DFT results

formula & symmetry & theory & result \\
\hline
Cs$_{2}$PtTe$_{2}$ & Immm & r²SCAN+rVV10, harmonic & ω$_{min}$ at cell-doubling q-points (r2SCAN, negative if imaginary) -11 cm^-1; highest q = 0 phonon frequency from the analytic part of the r2SCAN dynamical matrix 180 cm^-1; min ω$_{opt}$(Γ) (r2SCAN, < 0 if imaginary) 33 cm^-1; phonon cutoff frequency from r2SCAN 184 cm^-1; frequency of the leading phonon instability in r²SCAN (negative, 0 if no mode is unstable) -11 cm^-1 \\
RaTa$_{2}$O$_{6}$ & Cmcm & r2SCAN meta-GGA & κ$_{L}$ along a at 300 K (BTE, r2SCAN) 4.78 W/m-K; lattice thermal conductivity along the b axis at 300 K (BTE, r2SCAN) 1.21 W/m-K; c-axis κ$_{lat}$ at 300 K from first-principles Boltzmann transport (r²SCAN) 1.24 W/m-K; κ-weighted median phonon MFP (r2SCAN, BTE, 300 K) 3.2 nm; isotope-pure κ$_{ph}$ at T = 300 K, averaged over directions (BTE, r2SCAN) 2.41 W/m-K; four-phonon scattering fraction for heat-carrying modes at 300 K from the Boltzmann transport equation with r2SCAN 9.1 % \\
Hf$_{4}$C$_{3}$ & R$\bar{3}$m & r2SCAN meta-GGA & formation energy from the elements -0.96 eV atom⁻¹ \\
(1 0 5)-oriented HfTi$_{2}$N$_{3}$ surface & Immm & r2SCAN meta-GGA & E$_{vac}$ − E$_{F}$ 2.59 eV \\